According to B3LYP-D4/C-PCM, the intermediate in the aqueous cleavage of the Si-H bond of SiF3-H by HF with H3O⁺ (3 further explicit waters, etchant at 1 mol/L, its parts already together, associative path; at this point: adduct) has a Si-H distance (bond to the leaving group) of 1.479 Å, a Si-O distance (new bond) of 1.991 Å and an angle between the new bond and the bond to the leaving group of 87 degrees.
At the B3LYP-D4/C-PCM level, the second intermediate in the aqueous cleavage of the Si-H bond of Si(OH)3-H by acid hydrolysis with H3O⁺ (3 further explicit waters, etchant at 1 mol/L, associative path; at this point: adduct) shows a Si-H distance (bond to the leaving group) of 1.470 Å.
According to ωB97X-D3(BJ), the abstraction reaction SiH(CH3)3 + Cl → Si(CH3)3 + HCl in the gas phase has a Si-H distance (reacting bond in the first reactant) of 1.49 Å, a Si-H Mayer bond order (reacting bond in the first reactant) of 0.94 and a Hirshfeld charge on the Si in the first reactant of 0.36 e.
At the B3LYP-D4/C-PCM level, the transition state in the aqueous oxidation of the Si-H bond of Si(SiH3)3-H (a cluster model of silicon) by H2O2 (no further explicit waters, etchant at 1 mol/L, one-step oxidation; at this point: Si-O forms, H-O forms, Si-H breaks, O-O breaks and H transfer) (remark: a closed shell was kept, though an open one is lower) shows a Si-H distance (bond to the leaving group) of 1.671 Å, a magnitude of the imaginary frequency of 833 cm-1, a Si-O distance (forming bond) of 2.890 Å and an angle between the forming bond and the bond to the leaving group of 7 degrees.
According to ωB97X-D3(BJ), the homogeneous gas reaction SiH(CH3)3 + SiCl2 → CH3Si(CH3)2SiHCl2 (bond insertion) has a Si-H distance (broken bond, in the product) of 3.30 Å, a Si-H Mayer bond order (broken bond, in the product) of 0.00, a Si-Si distance (new bond in the product) of 2.32 Å, a Si-Si Mayer bond order (new bond in the product) of 0.89, a Si-H distance (new bond in the product) of 1.48 Å and a Si-H Mayer bond order (new bond in the product) of 0.94.
According to ωB97X-D3(BJ), the transition state of the gas-phase protolysis SiH3N(CH3)2 + (CH3)3CNH2 → SiH2(N(CH3)2)(NHC(CH3)3) + H2 (singlet path) has a Si-H distance (breaking bond) of 1.92 Å, a Si-H Mayer bond order (breaking bond) of 0.43, a H-N distance (breaking bond) of 1.24 Å, a H-N Mayer bond order (breaking bond) of 0.44, a Si-N distance (forming bond) of 1.87 Å and a Si-N Mayer bond order (forming bond) of 0.72.
At the ωB97X-D3(BJ) level, the transition state of the gas-phase protolysis SiH2(N(CH3)2)(OH) + H2O → SiH(N(CH3)2)(OH)2 + H2 (singlet path) shows a Si-H distance (breaking bond) of 1.78 Å, a Si-H Mayer bond order (breaking bond) of 0.49, a H-O distance (breaking bond) of 1.14 Å, a H-O Mayer bond order (breaking bond) of 0.53, a Si-O distance (forming bond) of 1.88 Å and a Si-O Mayer bond order (forming bond) of 0.66.
According to ωB97X-D3(BJ), the gas-phase metathesis of SiH3N(CH3)2 with In(CH3)3 yielding SiH2(CH3)(N(CH3)2) and InH(CH3)2 has a Si-H distance (reacting bond in the first reactant) of 1.49 Å, a Si-H Mayer bond order (reacting bond in the first reactant) of 0.95, a Hirshfeld charge on the Si in the first reactant of 0.34 e, a In-C distance (reacting bond in the second reactant) of 2.15 Å, a In-C Mayer bond order (reacting bond in the second reactant) of 1.03 and a Hirshfeld charge on the In in the second reactant of 0.60 e.